Computed values

When orthorhombic SrCa2In2Ge (Cmcm) (r2SCAN structure, axes a < b < c) is calculated with r²SCAN + Boltzmann transport with a constant mean free path (remark: this method missed its lab check; so anisotropic that a polycrystal's value can lie far from the mean), the 1/(e·abs(mean RH)) at 295 K is 0.442 ×10²² cm⁻³ and the Hall mobility per nanometre of carrier mean free path (T = 295 K) is 4.16 cm²/Vs.
When cubic Laves phase LaRh2 (r2SCAN structure) is calculated with r²SCAN + Boltzmann transport with a constant mean free path (remark: this method missed its lab check), the 1/(e·abs(mean RH)) at 295 K is 2.63 ×10²² cm⁻³ and the Hall mobility per nanometre of carrier mean free path (T = 295 K) is 1.33 cm²/Vs.